tetragonal NdSH (space group #129) / DFT (PBEsol) / density 6.267 g/cm³ / mean distance to the nearest neighbour 2.490 Å / lattice constant a 3.920 Å / lattice constant c 6.114 Å / mean distance from the H site to its 12 nearest neighbours 2.632 Å
tetragonal Zr4Cr2IrRh (space group #123) / DFT (PBEsol) / density of states within about 0.2 eV of the Fermi level 0.769 states/eV per atom / spin polarisation near the Fermi level -45.30 % / largest spin moment on one atom 1.067 μB
rhombohedral Sn3Te2Se (space group #155) / DFT (PBEsol) / elastic constant C33 119.7 GPa / elastic constant C44 19.19 GPa / Poisson's ratio (Hill average) 0.350 / longitudinal speed of sound in a polycrystal 3.104 km/s / transverse speed of sound in a polycrystal 1.490 km/s / elastic Debye temperature 162.1 K
tetragonal Ca2HfTiO6 (space group #87), 1.5 GPa / HSE06 hybrid DFT / calculated band gap 4.64 eV
AgZn5 (space group P-62m) / PBEsol+D3(BJ) / calculated band gap 0.00 eV
monoclinic Hf2Te3OCl4 (space group #8) / rev-vdW-DF2 / volume 25.7 Å³ per atom
TiMoInC (space group P63mc) / HISS / volume 14.3 Å³ per atom
triclinic C8H6I4 (space group #2) / HSE06+D3(BJ) / calculated band gap 3.34 eV
monoclinic ZrTiVS6 (space group #8), in the ZrTiVSe6 lattice / r2SCAN meta-GGA / magnetic moment 0.11 μB per atom
tetragonal Sr2Pd4As3 (space group #119), biaxial ε_∥ = -0.5%, (001) plane / r2SCAN meta-GGA / lattice constant a 4.316 Å / lattice constant c 20.05 Å / density 7.341 g/cm³ / mean distance to the nearest neighbour 2.655 Å / shortest distance from Sr to its first shell of neighbours 3.253 Å / longest distance from Sr to its first shell of neighbours 3.529 Å
tetragonal UPS (space group #139) / DFT-LDA (remark: doubtful: it includes the strain energy of another functional's geometry) / formation energy -1.23 eV per atom
tetragonal AlHf2NbO8 (space group #119), biaxial ε_∥ = -1.6%, (001) plane / DD-RSH-CAM / onset of strong absorption (10 per μm) 6.663 eV / reflectance at 589 nm 10.36 % / refractive index at 589 nm 1.949 / extinction coefficient at 589 nm 0.000 / refractive index at 193 nm 2.399 / extinction coefficient at 193 nm 0.095